First-principles data

| Compound | Space group | Case | Theory | Remark | Result | expt. |
|---|---|---|---|---|---|---|
| Hf$_2$Zr$_4$Ni$_3$Pt$_3$Ge$_6$ | No. 115 | +0.75% shear deformation between [100] and [001] | PET-OMat-S (machine-learned potential) | - | total energy per atom referenced to zero strain 0.229 meV atom⁻¹; τ$_{shear}$ 0.537 GPa | - |
| SnCSiO6 | P2 | - | PBE | - | calculated min. direct gap 2.965 eV | - |
| MoCoSi$_4$ | No. 166 | 1.5 GPa | LDA | - | calculated energy band gap 0.0 eV | - |
| CuGaBTe$_4$ | No. 82 | under uniaxial strain of -2% in the [001] direction | PBEsol | - | density of states N(E) averaged over approximately E$_F$ ± 0.2 eV 0.405 states/eV per atom | - |
| InB$_4$AlSb$_6$ | No. 8 | - | PBE | - | calculated energy band gap 0.0 eV | - |
| rock-salt BaTe | Fm-3m | - | HSEsol | - | calculated min. direct gap 2.691 eV | - |
| Pb$_2$HfTaO$_6$ | No. 225 | - | MACE-MPA-0 (machine-learned potential) | - | lowest ω$_{opt}$(Γ) (< 0 if imaginary) -91.19 cm-1 | - |
| Al$_3$GaO$_6$ | No. 148 | R$\bar{3}$ site ordering, fraction of unlike pairs = 50% | MACE-MPA-0 (machine-learned potential) | - | total energy with respect to the R3-ordered phase 3.216 meV atom⁻¹ | - |
| SrPbSn2O6 | Pmn21 | - | r2SCAN | - | cell volume per atom 13 Å³/atom | - |
| CaYGaO$_4$ | No. 107 | - | mBJ | - | electron effective mass 0.80 m₀ | - |
| fluorite-type NiSi$_2$ | - | (001) plane strained biaxially by +1.2% | GFN1-xTB (tight binding) | without LO-TO splitting | highest optical phonon frequency at Γ 221 cm-1 | - |
| HfSnS$_2$Se$_2$ | No. 156 | - | PBE+D3(BJ) | - | lattice constant a 3.702 Å; c lattice constant 12.00 Å; density ρ 6.052 g/cm³; mean nearest-neighbour (NN) spacing 2.609 Å | - |
| Li2GaAlO4 | Pc | - | r2SCAN | doubtful: it includes the strain energy of another functional's geometry | formation energy per atom -2.6 eV atom⁻¹ | - |
| Al$_2$NP | No. 156 | - | r2SCAN | without LO-TO splitting | highest optical phonon frequency at Γ 661 cm-1 | - |
| IrCu | No. 123 | - | PW91 | - | cell volume per atom 13 Å³/atom | - |
| rhombohedral BaTiO$_3$ | - | (0001) plane strained biaxially by +2% | PBE0 | - | calculated min. direct gap 5.399 eV | unstrained BaTiO3 (tetragonal, P4mm): smallest direct gap 3.13 eV (single crystal, 298 K, from k^2 extrapolation, optical absorption edge) |